We ran PBE on Ga₃ScO₆ (space group Cm, No. 8) (remark: doubtful: it includes the strain energy of another functional's geometry) and found that its formation energy is -2.19 eV atom⁻¹.

We ran PET-MAD-S 1.6 (machine-learned potential) on Pb₂Cu₂Th (space group P4/nmm, No. 129) and found that its formation energy is -0.08 eV atom⁻¹.

We ran RPBE on L12 LaPd3 (space group Pm-3m) and found that its formation energy is -0.78 eV atom⁻¹.

When Sc2GaAl3N6 (space group Cm) is calculated with PBEsol, the formation energy is -1.38 eV atom⁻¹.

When Pb₂Mo (space group P6₂22, No. 180) is calculated with LDA, the formation energy is 0.69 eV atom⁻¹.

We ran PBEsol on In₄NPAs₂ (space group Cm, No. 8) and found that its formation energy is -0.02 eV atom⁻¹.

When BiCaK (space group P4/nmm, No. 129) is calculated with PBEsol, the formation energy is -0.71 eV atom⁻¹.

When silicon carbide (space group Imm2, No. 44) is calculated with PET-MAD-S 1.6 (machine-learned potential), the formation energy is 0.39 eV atom⁻¹. In experiments on SiC (cubic, beta, F-43m), the formation enthalpy is -65.3 kJ/mol (298.15 K).

We ran r2SCAN+rVV10 on Ge2Al2Se5 (space group P-3m1) (remark: doubtful: it includes the strain energy of another functional's geometry) and found that its formation energy is -0.56 eV atom⁻¹.

When GaTi₂B (space group P6₃/mmc, No. 194) is calculated with r2SCAN, the formation energy is -0.47 eV atom⁻¹.

When TiNi₄SiO₈ (space group F4̄3m, No. 216) is calculated with PBEsol, the formation energy is -1.61 eV atom⁻¹.

We ran WC on Sc₅Y₂N₇ (space group R3̄m, No. 166) (remark: doubtful: it includes the strain energy of another functional's geometry) and found that its formation energy is -2.23 eV atom⁻¹.